First-principles data

Task: estimate the r2SCAN result for an O interstitial next to an Al substitutional on Ga in IGZO (InGaZnO4) (P2/m, No. 10) (Ga and Zn ordered in rows, charge +2, C1 symmetry, local vibrational mode: the 3rd highest of 5, an asymmetric O-O-O stretch) (remark: its lab check passed, but had no case like this).
Answer: wave number within the harmonic approximation 760 cm⁻¹ and ω_harm (¹⁶O→¹⁸O at defect O) 739 cm⁻¹